Calculated properties

According to LAK with a full core hole on r2SCAN geometries, the O atom (of those within 4 Å) whose 1s level changes most at an O vacancy (charge +2) in amorphous In-Ga-Zn oxide (In:Ga:Zn = 3:1:2) (remark: such values missed their lab check; a learned potential made the glass; some sites include a lasting rearrangement of the glass) has a centroid of the O K-edge absorption (over 528 to 548 eV, with 1 eV broadening, calibrated to ZnO's measured peak, highest of 16 sites) of 538.91 eV, a scatter (1σ) of the centroid of the O K-edge absorption (over 16 sites) of 0.28 eV, a shift of the onset of the O K-edge absorption (relative to the same atom without the defect, mean over 16 sites) of -0.06 eV, a shift of the onset of the O K-edge absorption (relative to the same atom without the defect, lowest of 16 sites) of -0.84 eV, a shift of the onset of the O K-edge absorption (relative to the same atom without the defect, highest of 16 sites) of 0.58 eV and a scatter (1σ) of the shift of the onset of the O K-edge absorption (over 16 sites) of 0.43 eV.

At the ωB97M-V//PBE0-D3(BJ) level, the gas-phase reaction IrCp(cod) + H2 → IrH(cod) + CpH (cod: 1,5-cyclooctadiene) (remark: not checked against measurements) shows a reaction enthalpy at 298 K of 241.4 kJ/mol, a Gibbs energy of reaction at 298 K and 1 bar of 221 kJ/mol, a Gibbs energy of reaction at 500 K and 1 bar of 207 kJ/mol and a Gibbs energy of reaction at 700 K and 1 bar of 194 kJ/mol.

At the PBEsol ΔSCF on r2SCAN+rVV10 geometries level, a Cl atom (bonded to 2 Zn of the surface) of the adsorbed product of the step MoO2Cl* → MoO2* + Cl* (earlier: MoO2Cl2 dissociates at its bond to Cl) on bare wurtzite ZnO(10-10) (coverage 0.75 per nm²) (remark: not checked against measurements; the product may have lower forms) shows a core-level Cl 2p3/2 binding-energy shift (relative to Cl bonded to Mo in gaseous MoO2Cl2) of -2.82 eV.

At the r2SCAN level, an O atom (bonded to 2 Ga and 2 Zn; 2.64 Å from the defect) at an O vacancy holding one H (charge +1; as H on metal; the missing O was bonded to 1 In and 2 Ga; nearest metals Ga at 2.1 Å, Ga at 2.4 Å, In at 2.7 Å, Zn at 3.2 Å and Zn at 3.2 Å) in amorphous 2:1:2 indium-gallium-zinc oxide (remark: not checked against measurements; a learned potential made the glass; without the cell's charged background, about 0.2 eV higher per unit of positive charge; with the core hole its sign may differ) shows an initial-state O 1s binding-energy shift (relative to its element's mean in the defect-free film) of 0.63 eV and an initial-state O 1s binding-energy shift (relative to the same atom without the defect) of 0.22 eV.

According to r2SCAN+rVV10, the band of the rock of NH2 bonded to Si (2 modes per cell) at the reacting site after the step N-H* + Hf(NEtMe)4 → N-Hf(NEtMe)3* + HNEtMe on α-cristobalite SiO2(101) with 4.9 NH2 per nm² (1.6 nm² cell) (remark: one of several forms of this termination; the product may have lower forms) has a share of the named motion in the band of 36 %.

According to DD-PBE0, an interstitial O₂ molecule in amorphous In-Ga-Zn oxide (In:Ga:Zn = 1:1:4) (at a void-edge site hosting molecular O₂ (S = 1) at q = 0, neither O coordinated to a metal) (remark: a learned potential made the glass; not checked against measurements, and a related check on crystals missed; one site in one model) has an effective correlation energy U of 0.53 eV.

At the r2SCAN level, an O atom (bonded to 4 In at 2.13 to 2.21 Å) in amorphous In2O3 (defect-free, quenched sample 2) (remark: such values missed their lab check; a learned potential made the glass; the sign means little, as η is near 1) shows a quadrupole coupling C_Q of ¹⁷O of -2.12 MHz and a field-gradient asymmetry η of 0.92.

At the PBEsol + Boltzmann transport with a constant mean free path level, strontium aluminum germanide (Sr₃Al₂Ge₂) (Immm, No. 71) (crystal structure from r²SCAN, cell edges a, b, c in order of increasing length) (remark: the same calculation in r2SCAN missed its lab check; so anisotropic that a polycrystal's value can lie far from the mean) shows an ordinary weak-field Hall coefficient at 295 K (negative if electron-like) (field along a) of -7.12 ×10⁻¹⁰ m³/C, an ordinary weak-field Hall coefficient at 295 K (negative if electron-like) (field along b) of -5.60 ×10⁻¹⁰ m³/C, an ordinary weak-field Hall coefficient at 295 K (negative if electron-like) (field along c) of 3.67 ×10⁻¹⁰ m³/C and an ordinary weak-field Hall coefficient at 295 K (negative if electron-like) (averaged over directions) of -3.02 ×10⁻¹⁰ m³/C.

At the r2SCAN level, wurtzite-type AlN with strontium substituted on 4.17% and germanium on 4.17% of the cation sites (cell and ions relaxed to zero stress, one Al₄₄Sr₂Ge₂N₄₈ SQS cell, single ferroelectric domain) (remark: not checked against measurements) shows a piezoelectric constant e33 of 1.45 C/m², a piezoelectric constant e31 of -0.49 C/m², a piezoelectric constant e15 of -0.35 C/m² and a piezoelectric constant e31,f of a clamped film of -0.92 C/m².

According to rev-vdW-DF2//r2SCAN+rVV10, the ligand transfer Cl* + H(Me2amd) → Me2amd* + HCl (Me2amd = N,N'-dimethylacetamidinate), which hands Me2amd to a top Cu atom (originally bonded to 3 Cl) on (110) surface of CuCl (1.60 nm² supercell) (remark: not checked against measurements; the whole slab distorted, so it may not be the real surface) has an adsorption energy before reaction (negative if bound) of -1.28 eV, a reaction energy (from the separated reactants to the adsorbed products, before desorption) of -0.05 eV and a reaction energy (from the separated reactants to the separated products, in the surface's lowest form found) of -0.09 eV.

According to r2SCAN ΔSCF on r2SCAN+rVV10 geometries, a Cl atom (bonded to Zr, and to Ir of the surface; one of 3 alike) of intact adsorbed ZrCl4 on Ir(111) (clean surface) (adsorbed at an areal density of 0.98/nm²) (remark: not checked against measurements) has a core-level Cl 2p3/2 binding-energy shift (relative to Cl bonded to Zr in gaseous ZrCl4, after adding the adsorbate-free surface's work function) of -2.18 eV, an initial-state part of the Cl 2p3/2 shift (relative to Cl bonded to Zr in gaseous ZrCl4, after adding the adsorbate-free surface's work function) of 0.46 eV and a final-state (screening) part of the Cl 2p3/2 shift (relative to Cl bonded to Zr in gaseous ZrCl4, after adding the adsorbate-free surface's work function) of -2.64 eV.

At the HSE06 ΔSCF on r2SCAN geometries level, a random atom in amorphous InGaZnO4 (cooled at 3 K/ps) (defect-free) (remark: not checked against measurements; a learned potential made the glass) shows a core-level Ga 2p binding-energy shift (relative to its element's mean in the defect-free film, mean over 14 sites) of -0.10 eV, a core-level Ga 2p binding-energy shift (relative to its element's mean in the defect-free film, lowest of 14 sites) of -0.57 eV, a core-level Ga 2p binding-energy shift (relative to its element's mean in the defect-free film, highest of 14 sites) of 0.40 eV, a scatter (1σ) of the core-level Ga 2p binding-energy shift (over 14 sites) of 0.27 eV, a core-level Ga 2p binding-energy shift (relative to its element's mean in the defect-free film, mean over the 11 sites where it's bonded to 4 O) of -0.15 eV and a core-level Ga 2p binding-energy shift (relative to its element's mean in the defect-free film, mean over the 3 sites where it's bonded to 5 O) of 0.10 eV.

At the r2SCAN + spin-orbit coupling level, tantalum iridium silicide (TaIrSi) (Pnma, No. 62) (r²SCAN geometry, b < a < c setting) shows a ballistic conductance per area (across the (111) plane) of 0.152 ×10¹⁵ S/m².

According to DLPNO-CCSD(T)/CBS//B3LYP-D4 plus ωB97M-V/SMD solvation, the formation of SiH₃(NH₂) and SiF(OOH)(NHSiH₃)₂ from SiF(NHSiH₃)₃ and H₂O₂ in aqueous solution (non-ionized species at 1 mol·L⁻¹ in pure water, solvent not modeled explicitly) (remark: checked against only a few measurements) has a Gibbs energy of reaction at 25 °C of -10.8 kJ/mol.

According to rev-vdW-DF2, an ordered monolayer of the silanetriol C11H26O3Si (O-H* + R-Si(OH)3 → O-Si(OH)2R* + H2O, R = undecyl) on β-Si₃N₄(0001) substrate with 6.0 OH sites/nm² and 6.0 NH sites/nm² (Γ = 4 molecules nm⁻², 2/cell) (remark: the silanes aren't cross-linked) has a number of gauche bonds in the tails of 0 per cell, a mean number of bonds to the surface of 1 per molecule and a mean bond length from the molecule's Si to the surface's O of 1.65 Å.

According to a collision-limit estimate on ωB97M-V//PBE0-D3(BJ), the gas-phase reaction BiH2(SH) → BiH2 + SH (remark: not checked against measurements) has a log10 of an upper bound on the high-pressure rate constant in s⁻¹ (200 °C) of -7.7, a log10 of an upper bound on the high-pressure rate constant in s⁻¹ (300 °C) of -3.4 and a log10 of an upper bound on the high-pressure rate constant in s⁻¹ (400 °C) of -0.4.